Simulation summary

## non-crystalline SiO2 carrying 4.1 OH per nm² of surface, surface O atom (bonded to H and Si, and to Si of the adsorbate; 0.5 Å below the adsorbate-free surface's top heavy atom) beside intact adsorbed SiH2, coverage 0.69 × 10¹⁴ cm⁻²
r2SCAN ΔSCF on r2SCAN+rVV10 geometries results
remark: its lab check passed, but had no case like this; one small patch, and a learned potential made the glass; the surface is metastable, as it has a lower form; at best metastable, as a reacted form is lower
core-level O 1s binding energy (from the vacuum level of the adsorbate-free surface, calibrated to one measured line): 540.29 eV
core-level O 1s binding-energy shift (relative to the substrate's own line): 2.08 eV
initial-state part of the O 1s shift (relative to the substrate's own line): 1.74 eV
final-state (screening) part of the O 1s shift (relative to the substrate's own line): 0.34 eV